DFT results

Li2Fe3Ni18B6 (space group R-3m, rhombohedral) was studied in r²SCAN, where its magnetic moment equals 0.4 μB/atom.